Calculated properties

Compound & Space group & Functional & PDOS(E_F) of zirconium 4d orbitals per eV per atom of Zr & PDOS(E_F) of tantalum 5d orbitals per eV per atom of Ta & PDOS(E_F) of zinc 3d orbitals per eV per atom of Zn \\
\hline
orthorhombic Zr6TaZn5 & Immm & r²SCAN & 1.13 & 1.62 & 0.018 \\